Simulation summary

Compound & Case & Theory & Remark & Log10 of the zero-point-corrected forward rate per second (at 125 °C) & Log10 of the zero-point-corrected forward rate per second (at 400 °C) \\
\hline
SiO2 on Si0.75Ge0.25(001) pseudomorphic to Si & Si dangling bond (backed by two Si and one Ge, a model of the Pb1 centre) near the interface, 1.0 Å into the Si0.75Ge0.25 from interface 1, total charge -1, reaction: Si-H → H in one of that atom's back bonds & HISS + transition-state theory with a kT/h prefactor & one path at one site in one model; a carrier stays in the bands, so the reacting atoms have another charge; the same calculation in HSE06 missed its lab check & -13.8 & -2.7 \\